First-principles data

Q: What does PET-MAD-S 1.6 (machine-learned potential) give for Sb₂SiZn [No. 33]?
A: The shear modulus (Hill average) is 32.65 GPa, the Young's modulus (Hill average) is 81.74 GPa, the Poisson's ratio (Hill average) is 0.252, the longitudinal speed of sound in a polycrystal is 4.398 km/s, the transverse speed of sound in a polycrystal is 2.533 km/s and the elastic Debye temperature is 277.5 K.

Task: estimate the PET-OMAD-S (machine-learned potential) result for BaCa2C3N6 [C2/m].
Answer: shear modulus (Hill average) 16.48 GPa, Young's modulus (Hill average) 45.44 GPa, highest zone-centre vibration of the computed cell 2017 cm⁻¹, Poisson's ratio (Hill average) 0.379, longitudinal speed of sound in a polycrystal 5.364 km/s and transverse speed of sound in a polycrystal 2.369 km/s